Simulation summary

compound, space group, functional, result
Nb6Mo5Pt, Immm, DFT (PBEsol), shear modulus μ 97 GPa; elastic modulus (E) 255 GPa
CNZr4, "Imma, #74", DFT (PBEsol), formation energy from the elements -1.02 eV per atom